DFT results

cubic InP (F-43m), Si_In-V_In pair, charge -1, spin 1/2, about C1 symmetry, nucleus: In with 4 P at 2.54 to 2.57 Å, 2.55 Å from the atom with the most spin | r2SCAN on HSE06 geometries (remark: the isotropic part lacks core polarization; in a test radical the isotropic part was over 25% off the all-electron value) | isotropic part of the ¹¹⁵In hyperfine interaction: -84.3 MHz | axial component of the ¹¹⁵In hyperfine tensor, (A∥ − a_iso)/2: 1.69 MHz